Calculated properties

DFT (r2SCAN) predicts that Sr5V3O12Br (space group P63/m) has a highest longitudinal-optic (LO) polar mode frequency of 907 cm⁻¹.
DFT (r2SCAN) predicts that Ba2Si5N8 (space group Pmn21) has a highest longitudinal-optic (LO) polar mode frequency of 1169 cm⁻¹.
r2SCAN and r2SCAN+rVV10 gives Ba$_3$Sb$_2$P (space group P$\bar{6}$2m) a highest longitudinal-optic (LO) polar mode frequency of 203 cm⁻¹.
r2SCAN and r2SCAN+rVV10 gives Al$_2$BiAs (space group I$\bar{4}$2d) a highest longitudinal-optic (LO) polar mode frequency of 360 cm⁻¹.
r2SCAN+U and HSE06 gives perovskite erbium orthoferrite a highest longitudinal-optic (LO) polar mode frequency of 675 cm⁻¹.
r2SCAN+U and HSE06 predicts that AgCoF$_5$ (space group C2/c) has a highest longitudinal-optic (LO) polar mode frequency of 689 cm⁻¹.
r2SCAN and r2SCAN+rVV10 gives SrMg$_2$Bi$_2$ (space group P$\bar{3}$m1) a highest longitudinal-optic (LO) polar mode frequency of 247 cm⁻¹.
r2SCAN and r2SCAN+rVV10 predicts that Cs$_3$Re$_3$S$_4$I$_4$ (space group Fm$\bar{3}$m) has a highest longitudinal-optic (LO) polar mode frequency of 403 cm⁻¹.
DFT (r2SCAN) gives LiNd2HO3 (space group Immm) a highest longitudinal-optic (LO) polar mode frequency of 1468 cm⁻¹.
DFT (r2SCAN) predicts that SrCa(CO$_3$)$_2$ (space group Pmc2$_1$) has a highest longitudinal-optic (LO) polar mode frequency of 1610 cm⁻¹.
r2SCAN and HSE06 predicts that CsCrP$_2$S$_7$ (space group C2) has a highest longitudinal-optic (LO) polar mode frequency of 622 cm⁻¹.
r2SCAN and r2SCAN+rVV10 predicts that Ca$_4$Se$_3$S (space group P4/mmm) has a highest longitudinal-optic (LO) polar mode frequency of 313 cm⁻¹.
r2SCAN and r2SCAN+rVV10 predicts that AgInGa$_4$Te$_8$ (space group C2) has a highest longitudinal-optic (LO) polar mode frequency of 232 cm⁻¹.
DFT (r2SCAN) gives BaLaGaO$_4$ (space group P2$_1$2$_1$2$_1$) a highest longitudinal-optic (LO) polar mode frequency of 703 cm⁻¹.
r2SCAN+U and HSE06 predicts that BaTiF$_5$ (space group C2/c) has a highest longitudinal-optic (LO) polar mode frequency of 680 cm⁻¹.
DFT (r2SCAN) gives SrAg$_2$P$_4$O$_{12}$ (space group P4/nbm) a highest longitudinal-optic (LO) polar mode frequency of 1331 cm⁻¹.
r2SCAN+U and HSE06 gives AgNiO(AsO$_4$) (space group P$\bar{1}$) a highest longitudinal-optic (LO) polar mode frequency of 888 cm⁻¹.
r2SCAN+U and PBEsol+U gives lanthanum cobalt manganite (space group P2$_1$/c) a highest longitudinal-optic (LO) polar mode frequency of 636 cm⁻¹.
DFT (r2SCAN) gives CuAu-I GaAlAs$_2$ a highest longitudinal-optic (LO) polar mode frequency of 394 cm⁻¹.
r2SCAN+U and HSE06 gives BaDyFe4O7 (space group P1) a highest longitudinal-optic (LO) polar mode frequency of 649 cm⁻¹.
DFT (r2SCAN) predicts that Bi6TiO8(PO4)2 (space group C2) has a highest longitudinal-optic (LO) polar mode frequency of 1152 cm⁻¹.
r2SCAN+U and HSE06 gives Sr$_4$FeNbO$_8$ (space group Cmmm) a highest longitudinal-optic (LO) polar mode frequency of 756 cm⁻¹.
DFT (r2SCAN) gives BaLaZnNbO$_6$ (space group P1) a highest longitudinal-optic (LO) polar mode frequency of 754 cm⁻¹.
DFT (r2SCAN) predicts that Mg$_2$Si$_5$N$_8$ (space group Cc) has a highest longitudinal-optic (LO) polar mode frequency of 1124 cm⁻¹.
r2SCAN+U and HSE06 gives Mn$_2$Si(P$_2$O$_7$)$_2$ (space group C2/c) a highest longitudinal-optic (LO) polar mode frequency of 1318 cm⁻¹.
r2SCAN and r2SCAN+rVV10 gives Te$_2$Se (space group P6$_3$mc) a highest longitudinal-optic (LO) polar mode frequency of 204 cm⁻¹.
r2SCAN and HSE06 gives CuGeO3 (space group R-3) a highest longitudinal-optic (LO) polar mode frequency of 881 cm⁻¹.
DFT (r2SCAN) gives Na$_5$NbO$_5$ (space group C2/c) a highest longitudinal-optic (LO) polar mode frequency of 751 cm⁻¹.
DFT (r2SCAN) gives CuRhSnS4 (space group Imma) a highest longitudinal-optic (LO) polar mode frequency of 386 cm⁻¹.
r2SCAN+U and PBEsol+U gives Nd$_4$Ni$_3$O$_8$ (space group I4/mmm) a highest longitudinal-optic (LO) polar mode frequency of 611 cm⁻¹.
DFT (r2SCAN) predicts that LuYO$_3$ (space group P6$_3$/mmc) has a highest longitudinal-optic (LO) polar mode frequency of 653 cm⁻¹.
DFT (r2SCAN) gives Sc$_3$IrO$_6$ (space group R$\bar{3}$) a highest longitudinal-optic (LO) polar mode frequency of 698 cm⁻¹.